{"formula": "Hf-Ti-Mn-Rh compound HfTiMnRh", "case": "thin film exposing the (110) face, roughly 9 Å in thickness, outermost Mn sites occupied by Cu", "xc": "HISS", "workfunction [eV]": 4.2}
{"formula": "Y-Co-Ag compound Y₄CoAg", "sg": "C2/c, no. 15", "case": "(010) slab, film thickness 12.1 Å", "xc": "GGA-PBEsol", "workfunction [eV]": 3.2}
{"formula": "Y-Pt-In-Al compound Y₂Pt₄InAl", "sg": "P3̄m1, no. 164", "case": "(101̄0) slab, film thickness 11.5 Å", "xc": "r²SCAN", "workfunction [eV]": 3.7}
{"formula": "iridium boride IrB₂", "sg": "Pmmn, no. 59", "case": "(100) slab, film thickness 7.8 Å", "xc": "HSE06", "workfunction [eV]": 5.2}
{"formula": "Mn-Pt-Ni compound MnPt₂Ni₉", "case": "thin film exposing the (0001) face, t_film ≈ 12 Å, surface ∥ parent {111}_cubic", "xc": "GGA-PBEsol", "workfunction [eV]": 5.2}
{"formula": "Pd₈SbTe₂", "sg": "C2/m, no. 12", "case": "(100) slab, film thickness 7.1 Å", "xc": "r²SCAN", "workfunction [eV]": 4.6}
{"formula": "Zr-Pt-Pd compound Zr₆PtPd", "sg": "I4/mmm, no. 139", "case": "(100) slab, film thickness 4.7 Å", "xc": "GGA-PBEsol", "workfunction [eV]": 3.9}
{"formula": "orthorhombic CoSe₂", "sg": "Pnnm, no. 58", "case": "(010) slab, film thickness 17.2 Å", "xc": "LDA", "workfunction [eV]": 5.4}
{"formula": "copper aluminum silicide Cu₅Al₂Si", "sg": "I4/mmm, no. 139", "case": "(100) slab, film thickness 7.5 Å", "xc": "r²SCAN", "remark": "doubtful: the cells may differ in a second way, such as a distortion that only some of them made, so their differences needn't come from the stated change", "workfunction [eV]": 4.3}
{"formula": "W-Mo compound W₄Mo₃", "sg": "C2/m, no. 12", "case": "(110) slab, film thickness 4.3 Å", "xc": "HSE06", "workfunction [eV]": 4.6}
{"formula": "Ir2Pt", "case": "(010) film, about 12 Å thick", "xc": "r²SCAN", "workfunction [eV]": 5.7}
{"formula": "Ti-Mo-Zn compound Ti₃Mo₂Zn", "sg": "P4/mmm, no. 123", "case": "(101) slab, film thickness 6.0 Å", "xc": "r²SCAN", "workfunction [eV]": 3.4}
{"formula": "Pt-Ni-Al compound Pt₆Ni₂Al", "case": "thin film exposing the (001) face, ~8 Å thick, indexed on the ordered crystal's axes", "xc": "rMS-RPBEl", "remark": "doubtful", "workfunction [eV]": 5.1}
{"formula": "Pd4Te", "sg": "P-421c", "case": "(110) surface, 7.6 Å film", "xc": "HISS", "workfunction [eV]": 4.7}
{"formula": "barium magnesium germanide BaMg₂Ge₂", "sg": "I4/mmm, no. 139", "case": "(100) slab, film thickness 9.2 Å", "xc": "r²SCAN", "workfunction [eV]": 3.0}
{"formula": "Fe4IrAl5", "case": "(110) film, about 8 Å thick", "xc": "r²SCAN", "remark": "doubtful", "workfunction [eV]": 4.4}
{"formula": "Cu₂Se₄Si", "sg": "I4̄2m, no. 121", "case": "(101) slab, film thickness 14.2 Å", "xc": "WC", "workfunction [eV]": 5.5}
{"formula": "Ca-Ni-In compound CaNiIn₂", "case": "thin film exposing the (001) face, roughly 8 Å in thickness, outermost In sites occupied by Sn", "xc": "vdW-DF3-opt2", "workfunction [eV]": 4.4}
{"formula": "ε-Cu3Sn", "sg": "Pmmn", "case": "(001) surface, 14.3 Å film", "xc": "r²SCAN+SOC", "workfunction [eV]": 4.6}
{"formula": "iron silver sulfide Fe₂AgS₃", "case": "thin film exposing the (001) face, roughly 11 Å in thickness, outermost S sites occupied by Te", "xc": "LDA", "workfunction [eV]": 5.0}
{"formula": "La₃NiPt₂Sn₂Zn", "sg": "Amm2, no. 38", "case": "(010) slab, film thickness 19.4 Å", "xc": "GGA-PBEsol", "workfunction [eV]": 2.8}
{"formula": "lanthanum titanium nitride La₃Ti₂N₆", "sg": "I4/mmm, no. 139", "case": "(101) slab, film thickness 7.7 Å", "xc": "HSE06", "workfunction [eV]": 4.2}
{"formula": "Fe-Co-Pd compound Fe₃Co₂Pd", "sg": "P4/mmm, no. 123", "case": "(101) slab, film thickness 10.4 Å", "xc": "rMS-RPBEl", "workfunction [eV]": 4.1}
{"formula": "Sr-Mg-La compound SrMg₆La₅", "sg": "Immm, no. 71", "case": "(100) slab, film thickness 8.3 Å", "xc": "r²SCAN+SOC", "workfunction [eV]": 3.1}